Calculated properties

Compound  System  Functional  Remark  Harmonic frequency [cm-1]  ω_harm (D in place of H) [cm-1]
α-cristobalite SiO2(101) with 4.9 single silanols per nm²  band of the bend of OH bonded to Si (the higher in wavenumber of 2 such; one mode per cell) at the reacting site after the step O-Hf(C5H5)(OH)2* + H2O → O-Hf(OH)3* + CpH (earlier: HfCp(NMe2)3 binds at O-H and loses NMe2 as HNMe2, then H2O replaces the grafted group's NMe2 with OH, releasing HNMe2 (twice)), 1.6 nm² cell  r2SCAN+rVV10  such values missed their lab check in r2SCAN+rVV10; the product may have lower forms  1119  826